According to PBEsol+U+V (U and V by linear response), wolframite-type MnMoO₄ in P2/c (element: Mn) has a band gap by PBEsol+U+V of 2.74 eV.